Simulation summary

We ran transition-state theory on r²SCAN+rVV10 (no better than guessing on published processes) on the initial uptake of Mo(CO)6 after the inhibitor methanesulfonic acid (100 Pa; a layer with a one-molecule gap in each cell wherever it stays) on bare W(110) versus amorphous Si3N4 with 4.3 NH2 and 4.3 NH per nm² (precursor gas at 10 Pa) (remark: this method missed its lab check on sticking probabilities; first steps on ideal surfaces, not a film's selectivity; one patch of a glass that a learned potential made; the slab has a lower form; this approach missed its lab check on selectivity; uptake on Si3N4 may be too high; uptake on W(110) may be too low) and found that its log10 of the W(110)/Si3N4 uptake rate ratio at 150 °C is -2.5 and its log10 of the W(110)/Si3N4 uptake rate ratio at 250 °C is -2.5.